Calculated properties

crystal; space group; method; remark; result
Mg4Cu3In; P4/mmm; PET-OMAD-S (machine-learned potential); doubtful: it relaxed to a cell whose proportions differ from the given one's by over 8%; "Voigt–Reuss–Hill shear modulus 26.26 GPa; isotropic Young's modulus in the Voigt–Reuss–Hill (VRH) scheme 69.10 GPa; elastic tensor component C11 107.7 GPa; elastic tensor component C12 21.87 GPa; elastic tensor component C13 58.76 GPa; elastic tensor component C33 69.30 GPa"
NbCu2; Immm, No. 71; PET-OMat-S (machine-learned potential); doubtful: it relaxed to a cell whose proportions differ from the given one's by over 8%; "Voigt–Reuss–Hill shear modulus 44.72 GPa; isotropic Young's modulus in the Voigt–Reuss–Hill (VRH) scheme 122.8 GPa; ν_H 0.372; isotropic aggregate V_P 5.032 km/s; isotropic aggregate V_S 2.269 km/s; θ_D from the mean sound velocity 316.0 K"
NaInO2; R-3m; PET-OMAD-S (machine-learned potential); -; "Voigt–Reuss–Hill shear modulus 56.93 GPa; isotropic Young's modulus in the Voigt–Reuss–Hill (VRH) scheme 142.0 GPa; elastic tensor component C11 216.2 GPa; elastic tensor component C12 72.03 GPa; elastic tensor component C13 39.53 GPa; elastic tensor component C33 137.2 GPa"
InAlO3; P63/mmc, No. 194; PET-OMAD-S (machine-learned potential); -; "Voigt–Reuss–Hill shear modulus 90.60 GPa; isotropic Young's modulus in the Voigt–Reuss–Hill (VRH) scheme 234.9 GPa; elastic tensor component C11 296.8 GPa; elastic tensor component C12 151.7 GPa; elastic tensor component C13 129.5 GPa; elastic tensor component C33 313.5 GPa"